Relaxed structures from a DFT study of an adlayer of atomic Si on Al/Cu-terminated θ-CuAl2(101)

They can include metastable forms and reference structures, such as a clean host or a free molecule. Learned potentials proposed many of the starting structures, and made any amorphous part.

A slab (Al48Cu24Si25), relaxed in rev-vdW-DF2 with the first 30 atoms held:
97
Lattice="12.0884 0 0 -3.0221 11.6434 0 0 0 22.5" pbc="T T F"
Al 3.979 2.763 6
Al 10.023 2.763 6
Al 0.957 6.644 6
Al 7.001 6.644 6
Al -2.065 10.525 6
Al 3.979 10.525 6
Cu 0 1.254 6.348
Cu 6.044 1.254 6.348
Cu 3.022 5.135 6.348
Cu 9.066 5.135 6.348
Cu 0 9.016 6.348
Cu 6.044 9.016 6.348
Al 0.957 3.626 6.696
Al 7.001 3.626 6.696
Al 3.979 7.507 6.696
Al 10.023 7.507 6.696
Al 0.957 11.388 6.696
Al 7.001 11.388 6.696
Al 2.065 1.235 7.896
Al 8.11 1.235 7.896
Al -0.957 5.116 7.896
Al 5.088 5.116 7.896
Al 2.065 8.997 7.896
Al 8.11 8.997 7.896
Cu 3.022 3.607 8.244
Cu 9.066 3.607 8.244
Cu 0 7.488 8.244
Cu 6.044 7.488 8.244
Cu 3.022 11.369 8.244
Cu 9.066 11.369 8.244
Al 5.054 2.094 8.563
Al 11.13 2.103 8.563
Al 2.047 5.986 8.576
Al 8.068 5.973 8.573
Al -0.973 9.841 8.559
Al 5.033 9.807 8.594
Al 0.95 11.33 9.719
Al 6.998 11.347 9.704
Al 0.967 3.567 9.805
Al 7 3.614 9.763
Al 10.047 7.406 9.803
Al 3.985 7.466 9.905
Cu 9.041 9.781 10.129
Cu 3.046 2.092 10.215
Cu 9.078 2.121 10.156
Cu 0.021 5.948 10.227
Cu 6.023 5.914 10.222
Al 7.153 0.557 10.304
Cu 3.011 9.826 10.318
Al 10.089 4.429 10.446
Al 3.994 4.554 10.407
Al 1.033 8.277 10.448
Al 0.993 0.575 10.464
Al 7.024 8.27 10.466
Al 5.206 2.26 11.523
Al 8.069 5.822 11.631
Al -1.065 9.807 11.551
Al 5.177 9.832 11.613
Al 11.156 2.023 11.716
Al 2.081 5.946 11.679
Cu 9.13 0.502 11.958
Cu 9.054 8.177 12.033
Cu 3.24 0.443 12.05
Cu 0.096 4.317 12.152
Si 2.728 11.543 12.225
Al 8.077 10.691 12.265
Al 8.087 2.889 12.389
Al 2.644 3.346 12.389
Al -0.708 7.037 12.439
Cu 3.119 8.144 12.368
Al 5.461 7.114 12.478
Cu 5.931 4.471 12.602
Al 1.167 9.684 12.829
Si 9.999 4.515 13.114
Si 1.127 0.363 13.152
Si 7.644 0.164 13.878
Si 0.616 2.611 13.856
Si 9.213 6.663 13.936
Si 9.85 1.132 14.127
Si 4.552 9.389 14.13
Si 6.215 2.12 14.151
Si 2.575 6.477 14.221
Si 8.361 9.086 14.203
Si -1.13 9.526 14.178
Si 4.074 0.974 14.257
Si 0.412 5.515 14.349
Si 7.016 5.874 14.334
Si 4.113 4.684 14.361
Si 8.648 11.384 14.847
Si 2.767 2.837 14.948
Si 6.349 8.078 14.889
Si 2.452 8.774 14.873
Si 9.185 3.278 14.975
Si -0.927 7.315 15.138
Si 0.739 10.456 15.398
Si -0.545 3.68 15.615
Si 6.143 4.076 15.569

A slab (Al48Cu24Si25), relaxed in rev-vdW-DF2 with the first 30 atoms held:
97
Lattice="12.0884 0 0 -3.0221 11.6434 0 0 0 22.5" pbc="T T F"
Al 3.979 2.763 6
Al 10.023 2.763 6
Al 0.957 6.644 6
Al 7.001 6.644 6
Al -2.065 10.525 6
Al 3.979 10.525 6
Cu 0 1.254 6.348
Cu 6.044 1.254 6.348
Cu 3.022 5.135 6.348
Cu 9.066 5.135 6.348
Cu 0 9.016 6.348
Cu 6.044 9.016 6.348
Al 0.957 3.626 6.696
Al 7.001 3.626 6.696
Al 3.979 7.507 6.696
Al 10.023 7.507 6.696
Al 0.957 11.388 6.696
Al 7.001 11.388 6.696
Al 2.065 1.235 7.896
Al 8.11 1.235 7.896
Al -0.957 5.116 7.896
Al 5.088 5.116 7.896
Al 2.065 8.997 7.896
Al 8.11 8.997 7.896
Cu 3.022 3.607 8.244
Cu 9.066 3.607 8.244
Cu 0 7.488 8.244
Cu 6.044 7.488 8.244
Cu 3.022 11.369 8.244
Cu 9.066 11.369 8.244
Al 8.062 5.95 8.548
Al 5.071 2.123 8.555
Al 11.115 2.095 8.575
Al 2.048 5.981 8.575
Al -0.95 9.848 8.591
Al 5.038 9.818 8.591
Al 6.98 11.357 9.727
Al 0.951 3.579 9.794
Al 7 3.61 9.831
Al 10.031 7.402 9.762
Al 0.962 11.349 9.795
Al 3.985 7.466 9.873
Cu 9.066 9.794 10.139
Al 7.048 0.725 10.234
Cu 3.053 2.113 10.184
Cu 9.088 2.113 10.207
Cu 0.005 5.942 10.212
Cu 6.031 5.924 10.181
Cu 3.018 9.844 10.304
Al 0.963 0.603 10.405
Al 4.053 4.488 10.421
Al 7.071 8.223 10.437
Al 10.079 4.43 10.469
Al 0.994 8.318 10.488
Al 8.084 5.792 11.64
Al 2.087 5.941 11.605
Al 5.226 9.73 11.55
Al -1.061 9.825 11.627
Al 5.159 2.089 11.721
Al 11.09 2.049 11.787
Cu 3.054 0.551 12.039
Cu 9.059 8.113 11.988
Cu 9.02 0.491 12.072
Cu 0.092 4.342 12.166
Al 7.967 10.601 12.212
Cu 5.945 4.48 12.329
Cu 3.052 8.145 12.263
Al 2.589 3.356 12.357
Al -0.729 7.035 12.412
Si 3.465 11.508 12.397
Al 8.066 2.918 12.467
Al 5.398 7.038 12.472
Al 1.381 10.108 12.636
Si 0.898 0.532 12.978
Si 10.046 4.518 13.229
Si 0.655 2.714 13.943
Si 9.214 6.726 13.99
Si 7.995 8.885 14.01
Si 4.168 1.033 14.123
Si 2.676 6.491 14.136
Si 4.622 9.432 14.132
Si 10.094 1.08 14.195
Si 4.27 4.679 14.207
Si -0.984 9.667 14.212
Si 7.862 0.223 14.347
Si 6.317 2.119 14.312
Si 7.056 5.636 14.269
Si 0.46 5.666 14.359
Si 2.478 8.818 14.669
Si 8.92 10.977 14.755
Si 2.875 2.879 14.92
Si 6.147 7.806 14.918
Si 9.222 3.209 15.05
Si -0.907 7.453 15.108
Si 0.93 10.545 15.303
Si -0.558 3.867 15.6
Si 6.102 4.055 15.767

A slab (Al48Cu24Si25), relaxed in rev-vdW-DF2 with the first 30 atoms held:
97
Lattice="12.0884 0 0 -3.0221 11.6434 0 0 0 22.5" pbc="T T F"
Al 3.979 2.763 6
Al 10.023 2.763 6
Al 0.957 6.644 6
Al 7.001 6.644 6
Al -2.065 10.525 6
Al 3.979 10.525 6
Cu 0 1.254 6.348
Cu 6.044 1.254 6.348
Cu 3.022 5.135 6.348
Cu 9.066 5.135 6.348
Cu 0 9.016 6.348
Cu 6.044 9.016 6.348
Al 0.957 3.626 6.696
Al 7.001 3.626 6.696
Al 3.979 7.507 6.696
Al 10.023 7.507 6.696
Al 0.957 11.388 6.696
Al 7.001 11.388 6.696
Al 2.065 1.235 7.896
Al 8.11 1.235 7.896
Al -0.957 5.116 7.896
Al 5.088 5.116 7.896
Al 2.065 8.997 7.896
Al 8.11 8.997 7.896
Cu 3.022 3.607 8.244
Cu 9.066 3.607 8.244
Cu 0 7.488 8.244
Cu 6.044 7.488 8.244
Cu 3.022 11.369 8.244
Cu 9.066 11.369 8.244
Al 5.112 2.113 8.581
Al 11.128 2.11 8.552
Al 2.034 5.968 8.568
Al 8.076 5.967 8.573
Al -0.964 9.854 8.587
Al 5.085 9.871 8.606
Al 3.933 7.496 9.747
Al 0.968 3.599 9.833
Al 7.024 3.604 9.823
Al 9.993 7.469 9.791
Al 7.021 11.352 9.84
Al 0.975 11.338 9.857
Cu 3.072 2.074 10.168
Cu 9.103 2.102 10.188
Cu -0.019 5.94 10.163
Cu 6.016 5.934 10.172
Cu 3.003 9.8 10.197
Cu 9.046 9.787 10.177
Al 1.061 0.516 10.375
Al 7.116 0.524 10.384
Al 3.997 4.517 10.394
Al 10.001 4.553 10.394
Al 0.893 8.36 10.446
Al 6.924 8.398 10.414
Al 11.231 2.215 11.416
Al 5.152 2.179 11.553
Al 2.036 5.958 11.608
Al 8.08 6.006 11.619
Al -1.079 9.872 11.742
Al 4.863 9.899 11.939
Cu 2.971 0.559 12.169
Cu 9.075 0.576 12.159
Al 4.747 6.577 12.25
Cu 2.832 8.253 12.225
Cu 0.227 4.408 12.295
Cu 6.217 4.393 12.253
Al -1.193 6.548 12.327
Cu 8.989 8.281 12.264
Al 2.587 3.207 12.356
Al 8.473 3.153 12.352
Al 7.917 10.534 12.432
Al 1.849 10.508 12.504
Si 0.533 0.649 12.88
Si 6.624 0.569 12.885
Si 6.595 8.181 12.937
Si 0.459 8.28 13.066
Si 10.163 4.508 13.718
Si -0.56 2.607 14.031
Si 4.806 3.334 14.051
Si 4.472 0.929 14.173
Si 7.183 5.978 14.214
Si 10.219 0.659 14.343
Si 0.821 5.786 14.36
Si 2.917 6.976 14.36
Si 7.137 3.599 14.511
Si 3.36 9.309 14.489
Si 9.285 9.385 14.535
Si 5.702 9.646 14.543
Si -0.464 10.016 14.51
Si 2.134 0.916 14.586
Si 7.996 1.388 14.566
Si 1.534 3.454 14.62
Si 9.326 7.032 14.569
Si 4.821 5.606 14.657
Si 1.625 10.614 15.614
Si -1.19 5.688 15.736
Si 7.528 10.482 15.843

A slab (Al48Cu24Si25), relaxed in rev-vdW-DF2 with the first 30 atoms held:
97
Lattice="12.0884 0 0 -3.0221 11.6434 0 0 0 22.5" pbc="T T F"
Al 3.979 2.763 6
Al 10.023 2.763 6
Al 0.957 6.644 6
Al 7.001 6.644 6
Al -2.065 10.525 6
Al 3.979 10.525 6
Cu 0 1.254 6.348
Cu 6.044 1.254 6.348
Cu 3.022 5.135 6.348
Cu 9.066 5.135 6.348
Cu 0 9.016 6.348
Cu 6.044 9.016 6.348
Al 0.957 3.626 6.696
Al 7.001 3.626 6.696
Al 3.979 7.507 6.696
Al 10.023 7.507 6.696
Al 0.957 11.388 6.696
Al 7.001 11.388 6.696
Al 2.065 1.235 7.896
Al 8.11 1.235 7.896
Al -0.957 5.116 7.896
Al 5.088 5.116 7.896
Al 2.065 8.997 7.896
Al 8.11 8.997 7.896
Cu 3.022 3.607 8.244
Cu 9.066 3.607 8.244
Cu 0 7.488 8.244
Cu 6.044 7.488 8.244
Cu 3.022 11.369 8.244
Cu 9.066 11.369 8.244
Al 11.119 2.1 8.534
Al 5.117 2.116 8.564
Al 2.039 5.972 8.58
Al 8.087 5.971 8.589
Al -0.967 9.854 8.563
Al 5.089 9.856 8.583
Al 3.932 7.479 9.742
Al 0.956 3.595 9.761
Al 7.011 3.616 9.81
Al 10.011 7.476 9.792
Al 1.008 11.304 9.809
Al 7.035 11.307 9.807
Cu 3.065 2.021 10.106
Cu 9.065 2.068 10.184
Cu -0.033 5.963 10.159
Cu 5.989 5.952 10.178
Cu 3.052 9.818 10.204
Cu 9.116 9.796 10.198
Al 1.051 0.488 10.386
Al 4.035 4.409 10.403
Al 0.981 8.339 10.414
Al 7.079 8.314 10.421
Al 6.996 0.627 10.537
Al 10.025 4.469 10.464
Al 11.213 2.023 11.411
Al 8.107 5.946 11.601
Al 5.073 9.852 11.609
Al 5.097 2.091 11.736
Al 1.999 5.949 11.685
Al -0.943 9.868 11.655
Cu 3.208 0.466 12.049
Cu 9.271 0.525 12.118
Cu 0.023 4.39 12.079
Al 1.719 2.449 12.231
Cu 6.103 4.423 12.246
Cu 2.857 8.31 12.241
Al 8.202 3.046 12.327
Al 4.801 6.723 12.282
Cu 8.963 8.364 12.296
Al -1.265 6.579 12.455
Al 8.46 10.877 12.453
Al 2.177 10.718 12.607
Si 3.542 4.134 12.937
Si 0.51 8.265 12.974
Si 6.626 8.402 13.011
Si 4.355 11.533 13.516
Si 10.076 4.264 13.562
Si 1.481 0.263 13.722
Si -0.297 2.674 13.944
Si 6.976 6.197 13.924
Si 4.362 1.075 14.244
Si 0.978 5.709 14.171
Si 10.419 0.789 14.3
Si 6.053 2.875 14.257
Si 3.085 6.875 14.354
Si 8.233 1.784 14.532
Si 9.123 7.146 14.544
Si -0.419 9.859 14.517
Si 3.279 9.204 14.643
Si 9.249 9.463 14.64
Si 5.612 9.796 14.64
Si 1.781 3.487 14.714
Si 4.928 5.155 14.662
Si -1.253 5.715 15.269
Si 1.596 10.703 15.577
Si 2.427 1.397 15.681
Si 7.517 10.646 15.888

A slab (Al48Cu24Si25), relaxed in rev-vdW-DF2 with the first 30 atoms held:
97
Lattice="12.0884 0 0 -3.0221 11.6434 0 0 0 22.5" pbc="T T F"
Al 3.979 2.763 6
Al 10.023 2.763 6
Al 0.957 6.644 6
Al 7.001 6.644 6
Al -2.065 10.525 6
Al 3.979 10.525 6
Cu 0 1.254 6.348
Cu 6.044 1.254 6.348
Cu 3.022 5.135 6.348
Cu 9.066 5.135 6.348
Cu 0 9.016 6.348
Cu 6.044 9.016 6.348
Al 0.957 3.626 6.696
Al 7.001 3.626 6.696
Al 3.979 7.507 6.696
Al 10.023 7.507 6.696
Al 0.957 11.388 6.696
Al 7.001 11.388 6.696
Al 2.065 1.235 7.896
Al 8.11 1.235 7.896
Al -0.957 5.116 7.896
Al 5.088 5.116 7.896
Al 2.065 8.997 7.896
Al 8.11 8.997 7.896
Cu 3.022 3.607 8.244
Cu 9.066 3.607 8.244
Cu 0 7.488 8.244
Cu 6.044 7.488 8.244
Cu 3.022 11.369 8.244
Cu 9.066 11.369 8.244
Al 5.121 2.131 8.581
Al 11.094 2.079 8.575
Al 2.016 5.951 8.598
Al 8.098 5.986 8.581
Al -0.995 9.835 8.562
Al 5.062 9.845 8.568
Al 3.941 7.472 9.736
Al 0.953 11.33 9.719
Al 0.935 3.571 9.763
Al 6.993 3.644 9.764
Al 9.996 7.47 9.773
Al 7 11.322 9.829
Cu 3.061 2.091 10.113
Cu 9.054 2.002 10.2
Cu -0.048 5.92 10.213
Cu 6.017 5.976 10.182
Cu 2.991 9.797 10.156
Cu 9.064 9.829 10.191
Al 0.947 0.597 10.426
Al 10.05 4.38 10.438
Al 3.969 4.54 10.394
Al 0.943 8.301 10.432
Al 6.98 8.399 10.416
Al 6.968 0.529 10.497
Al 8.108 6.088 11.593
Al 4.978 9.834 11.586
Al -1.015 9.91 11.616
Al 11.099 1.957 11.693
Al 4.948 2.289 11.826
Al 1.973 5.951 11.771
Cu 3.098 0.486 11.925
Cu 0.051 4.263 12.124
Al 7.825 2.639 12.193
Cu 6.213 4.513 12.231
Cu 2.897 8.314 12.193
Cu 9.064 0.368 12.277
Al 1.901 2.613 12.305
Al 4.8 6.697 12.342
Cu 8.918 8.411 12.266
Al -1.205 6.723 12.359
Al 1.94 10.58 12.372
Al 8.348 10.878 12.501
Si 3.792 4.264 13.044
Si 6.577 8.41 12.988
Si 0.462 8.454 13.015
Si 9.726 4.462 13.066
Si 6.407 0.74 13.287
Si 1.353 0.314 13.58
Si 4.119 0.965 14.112
Si 0.924 6.073 14.182
Si 6.701 6.098 14.159
Si 5.594 10.228 14.176
Si 10.312 1.027 14.276
Si -0.731 3.149 14.261
Si 7.769 3.988 14.332
Si 2.977 7.248 14.44
Si 8.84 7.168 14.404
Si 3.272 9.567 14.439
Si -0.633 9.96 14.538
Si 1.535 3.768 14.603
Si 8.03 1.622 14.729
Si 9.088 9.456 14.685
Si 4.493 5.519 14.945
Si -1.397 5.717 14.928
Si 2.184 1.629 15.454
Si 1.421 10.734 15.573
Si 7.36 10.786 15.745

A slab (Al48Cu24Si26), relaxed in rev-vdW-DF2 with the first 30 atoms held:
98
Lattice="12.0884 0 0 -3.0221 11.6434 0 0 0 22.5" pbc="T T F"
Al 3.979 2.763 6
Al 10.023 2.763 6
Al 0.957 6.644 6
Al 7.001 6.644 6
Al -2.065 10.525 6
Al 3.979 10.525 6
Cu 0 1.254 6.348
Cu 6.044 1.254 6.348
Cu 3.022 5.135 6.348
Cu 9.066 5.135 6.348
Cu 0 9.016 6.348
Cu 6.044 9.016 6.348
Al 0.957 3.626 6.696
Al 7.001 3.626 6.696
Al 3.979 7.507 6.696
Al 10.023 7.507 6.696
Al 0.957 11.388 6.696
Al 7.001 11.388 6.696
Al 2.065 1.235 7.896
Al 8.11 1.235 7.896
Al -0.957 5.116 7.896
Al 5.088 5.116 7.896
Al 2.065 8.997 7.896
Al 8.11 8.997 7.896
Cu 3.022 3.607 8.244
Cu 9.066 3.607 8.244
Cu 0 7.488 8.244
Cu 6.044 7.488 8.244
Cu 3.022 11.369 8.244
Cu 9.066 11.369 8.244
Al 5.072 2.073 8.589
Al 11.116 2.073 8.588
Al 2.098 6.001 8.578
Al 8.142 6.001 8.578
Al -0.976 9.854 8.561
Al 5.068 9.854 8.56
Al 0.969 3.569 9.707
Al 7.013 3.568 9.707
Al 3.992 7.472 9.839
Al 10.036 7.472 9.84
Al 0.955 11.29 9.832
Al 6.999 11.29 9.832
Cu 0.044 5.949 10.121
Cu 6.089 5.949 10.121
Cu 3.051 1.965 10.152
Cu 9.095 1.965 10.152
Cu 2.988 9.813 10.156
Cu 9.032 9.814 10.157
Al 4.095 4.383 10.389
Al 10.139 4.383 10.389
Al 1.005 0.492 10.485
Al 7.05 0.491 10.485
Al 0.948 8.331 10.477
Al 6.993 8.33 10.477
Al 2.139 5.909 11.609
Al 8.184 5.909 11.61
Al -1.014 9.71 11.634
Al 5.03 9.709 11.633
Al 4.969 2.074 11.835
Al 11.012 2.073 11.836
Cu 0.102 4.378 12.013
Cu 6.146 4.377 12.013
Al 2.09 2.84 12.188
Al 8.134 2.838 12.188
Cu 2.983 8.26 12.192
Cu 9.027 8.26 12.193
Cu 2.992 0.322 12.27
Cu 9.035 0.32 12.268
Al -1.091 6.69 12.39
Al 4.953 6.691 12.389
Al 2.063 10.533 12.469
Al 8.109 10.535 12.47
Si 0.644 0.713 13.145
Si 6.687 0.711 13.143
Si 3.975 4.413 13.089
Si 10.02 4.411 13.09
Si 0.856 7.939 13.304
Si 6.899 7.94 13.305
Si 1.201 4.097 14.188
Si 7.249 4.096 14.187
Si -0.025 10.036 14.151
Si 6.019 10.039 14.15
Si -2.381 9.378 14.414
Si 3.663 9.379 14.412
Si 4.48 1.394 14.5
Si 10.524 1.393 14.501
Si 2.059 1.826 14.69
Si 8.102 1.823 14.687
Si 3.89 7.007 14.879
Si 9.934 7.006 14.881
Si 1.562 6.314 14.971
Si 7.606 6.314 14.97
Si 5.082 3.699 15.086
Si 11.124 3.698 15.089
Si 1.811 10.806 15.529
Si 7.856 10.804 15.53
Si -0.518 5.843 16.211
Si 5.526 5.844 16.211

A slab (Al48Cu24Si26), relaxed in rev-vdW-DF2 with the first 30 atoms held:
98
Lattice="12.0884 0 0 -3.0221 11.6434 0 0 0 22.5" pbc="T T F"
Al 3.979 2.763 6
Al 10.023 2.763 6
Al 0.957 6.644 6
Al 7.001 6.644 6
Al -2.065 10.525 6
Al 3.979 10.525 6
Cu 0 1.254 6.348
Cu 6.044 1.254 6.348
Cu 3.022 5.135 6.348
Cu 9.066 5.135 6.348
Cu 0 9.016 6.348
Cu 6.044 9.016 6.348
Al 0.957 3.626 6.696
Al 7.001 3.626 6.696
Al 3.979 7.507 6.696
Al 10.023 7.507 6.696
Al 0.957 11.388 6.696
Al 7.001 11.388 6.696
Al 2.065 1.235 7.896
Al 8.11 1.235 7.896
Al -0.957 5.116 7.896
Al 5.088 5.116 7.896
Al 2.065 8.997 7.896
Al 8.11 8.997 7.896
Cu 3.022 3.607 8.244
Cu 9.066 3.607 8.244
Cu 0 7.488 8.244
Cu 6.044 7.488 8.244
Cu 3.022 11.369 8.244
Cu 9.066 11.369 8.244
Al 5.122 2.129 8.536
Al 11.127 2.096 8.542
Al 2.062 5.981 8.586
Al 8.056 5.965 8.581
Al 5.072 9.834 8.586
Al -0.956 9.866 8.572
Al 0.954 3.619 9.757
Al 7.03 3.6 9.826
Al 3.952 7.458 9.805
Al 9.981 7.477 9.763
Al 1.008 11.331 9.829
Al 7.016 11.312 9.821
Cu 3.062 2.083 10.13
Cu -0.026 5.98 10.14
Cu 9.12 2.056 10.17
Cu 5.984 5.945 10.218
Cu 3.028 9.784 10.188
Cu 9.093 9.808 10.179
Al 1.043 0.525 10.419
Al 7.137 0.496 10.412
Al 10.027 4.501 10.398
Al 0.963 8.336 10.422
Al 6.979 8.379 10.446
Al 3.916 4.519 10.511
Al 5.188 2.166 11.399
Al 11.217 2.001 11.453
Al 8.133 6.03 11.607
Al 4.984 9.838 11.719
Al -0.968 9.919 11.651
Al 1.903 5.976 11.816
Cu -0.03 4.385 12.025
Cu 3.166 0.553 12.064
Cu 9.125 0.492 12.211
Cu 6.337 4.385 12.223
Cu 2.878 8.288 12.233
Cu 8.952 8.367 12.25
Al 1.803 2.626 12.253
Al 8.536 3.103 12.357
Al -1.221 6.598 12.37
Al 4.847 6.653 12.41
Al 8.397 10.847 12.415
Al 1.941 10.572 12.566
Si 6.622 0.69 12.975
Si 0.458 8.338 12.99
Si 6.618 8.375 13.034
Si 3.71 4.141 13.251
Si 1.397 0.257 13.691
Si 10.215 4.445 13.74
Si -0.217 2.75 13.906
Si 5.34 2.575 14.004
Si 6.975 5.951 14.108
Si 10.545 0.815 14.25
Si 0.973 5.885 14.321
Si 3.882 0.758 14.45
Si 9.105 7.054 14.415
Si 5.624 10.144 14.354
Si 3.007 7.186 14.469
Si 3.316 9.49 14.53
Si 8.255 1.325 14.555
Si 7.372 3.614 14.595
Si 9.126 9.374 14.594
Si -0.58 9.803 14.586
Si 1.805 3.619 14.803
Si 4.683 5.599 14.892
Si -1.188 5.902 15.502
Si 1.451 10.513 15.734
Si 1.963 1.411 15.804
Si 7.482 10.646 15.827
